DFT results

When YPd15Bi4 (space group P4/mmm) is calculated with r²SCAN, the average atomic basin volume of yttrium from Bader analysis is 13.2 Å³, the average atomic basin volume of palladium from Bader analysis is 17.1 Å³ and the average atomic basin volume of bismuth from Bader analysis is 18.9 Å³.
We ran r²SCAN on PbZr(PO4)2 (space group C2/m) and found that its average atomic basin volume of lead from Bader analysis is 22.4 Å³, its average atomic basin volume of zirconium from Bader analysis is 10.0 Å³, its average atomic basin volume of phosphorus from Bader analysis is 2.8 Å³ and its average atomic basin volume of oxygen from Bader analysis is 16.2 Å³.